DFT results

r2SCAN+U+rVV10 run on CdCl6KMn (space group C2/c) finished: magnetisation = 0.19 T
DFT-r2SCAN run on Fe14GaV (space group Cmmm) finished: magnetisation = 2.07 T, spin polarisation at Fermi level = -23 %